compound & case & method & remark & calculated gap of the thin slab with its surface states (after the step, with any gaseous product gone) [eV] & highest occupied level of the slab (after the step, with any gaseous product gone, relative to vacuum) [eV] & lowest unoccupied level of the slab (after the step, with any gaseous product gone, relative to vacuum) [eV] \\
\hline
a-Al2O3 with 7.2 F atoms/nm² & etch step *AlF + *O + HF(g) + H2O(g) → *AlF-F + *O-H + H2O(g) (HF splitting its H-F bond over AlF and O, with H2O as the proton's relay), one Al at the site, coordinated before reaction to one F (1.78 Å) and four O (1.80, 1.88, 1.88, 1.88 Å), cell area 1.11 nm² & HSE06-D3(BJ)//r²SCAN+rVV10 & a surface atom is also pulled from its site; one patch of a glass that a learned potential made; one site of one small amorphous model; the surface is metastable, as it has a lower form & 5.67 & -9.67 & -3.99 \\